First-principles data

We ran HISS + one-dimensional multiphonon theory with HSE06 coupling on a complex of an In atom occupying a Ga lattice site and interstitial N in GaN (spin magnetic moments of 1 and 0 μB in charge states 0 and -1, respectively) (remark: the pair isn't bound at some charges; such values missed their lab check badly, and real capture can be far faster) and found that its σ_n (direct multiphonon, 300 K, q = 0) is 3.6e-15 cm². When non-polar orthorhombic (Pbcn) HfO2 with Sc on 6.25% of the cation sites and compensating vacancies on 1.56% of the O sites (clamped to the polar phase's (001) plane at 0% biaxial strain, in its own lowest orientation, one quasi-random Hf30Sc2O63 cell) is calculated with r²SCAN+rVV10, the effective coordination number of scandium is 5.4, the d_mean(Sc), bond length is 2.090 Å, the effective coordination number of hafnium is 5.8, the d_mean(Hf), bond length is 2.087 Å, the effective coordination number of oxygen is 2.9 and the d_mean(O), bond length is 2.089 Å. We ran rev-vdW-DF2 on the splitting of surface-bound CH3CH(CH3)NCHCH into surface-bound CH3CH(CH2)NCHCH and one hydrogen adatom on the nickel/silicon-terminated (010) face of NiSi (b the shortest axis, c the longest) (remark: this method missed its lab check) and found that its forward barrier E_a,fwd, referenced to the adsorbed reactant is 1.00 eV. We ran HISS on C_O-H complex near the a-HfO2/a-InGaZn4O7 interface (6.2 Å deep in a-InGaZn4O7, measured from interface 1) (remark: one site in one model; one charge is only metastable; includes a wider rearrangement of the stack; an unsure charge correction; the same calculation in HSE06 missed its lab check) and found that its (+5/+4) charge transition level above the VBM of amorphous InGaZn4O7 is 4.58 eV. We ran PBE0-D3(BJ)/SMD//B3LYP-D4 with no outer waters on the aqueous conversion of [Te(PO4)(OH)5]²⁻ (octahedral, singlet, ligand bound by 1 phosphoryl O) to [TeO(HPO4)(OH)4]²⁻ (octahedral, singlet, ligand bound by 1 phosphoryl O, protonated at phosphoryl O) (balanced by liquid water; ligand, in any protonation state: phosphate) (remark: not checked against measurements) and found that its standard Gibbs energy change (ΔG°, 25 °C) is -6.4 kJ mol⁻¹. We ran HSE06 hybrid DFT on interstitial Si near the interface of SiO2 on Si(001) (model 3) (4.2 Å from interface 1 on the a-SiO2 side, q = +2: 4 O neighbours, q = 0: 3 O + 1 Si neighbours) (remark: one site in one model; the defect moves or rebonds away from this site; this method missed its lab check) and found that its effective correlation energy U (negative for negative-U behavior), charge state +1 is 0.81 eV. We ran r2SCAN meta-GGA on Ru diffusing by the vacancy mechanism in Al3Ni2 (space group P-3m1) (substituting for Al, as a complex with a vacant Al site) (remark: in the lowest pair an atom of Ni has filled the Al vacancy and left its own site empty) and found that its net atomic charge of Ru from Bader analysis, lowest-energy state is -2.57 e, its m_Ru, lowest-energy state is 0 μ_B, its ground-state relaxation volume is -1.6 Å3, its closest Ru-Al contact in the lowest-energy structure is 2.50 Å and its closest Ru-Ni contact in the lowest-energy structure is 2.56 Å. When B on O's site in cubic Sc2O3 (space group Ia-3) is calculated with HSE06 hybrid DFT, the highest stable charge q is 5 e and the lower end of the stable charge-state range is -3 e.